Simulation summary

Task: estimate the r²SCAN result for Ir$_3$Sc$_4$ (space group R$\bar{3}$, rhombohedral).
Answer: net magnetization 0.00 μ_B/atom

Task: estimate the r2SCAN+rVV10 result for the (001) surface plane of β-BiCsS$_2$ (space group P2$_1$/c, monoclinic).
Answer: surface energy γ 0.36 J/m²

Q: What does r²SCAN give for Cr2Ga (space group I4/mmm)?
A: The shear modulus G is 96 GPa and the elastic modulus is 217 GPa.

Task: estimate the LDA result for Cu$_5$Ca (space group P6/mmm, hexagonal) (compare: elements).
Answer: calculated LDA band gap 0.00 eV